Calculated properties

MACE-MPA-0 (machine-learned potential) predicts that hexagonal ordered W0.8Mo0.2N (No. 187) has a lowest optical phonon at the zone centre (negative if imaginary) of 72.54 cm⁻¹.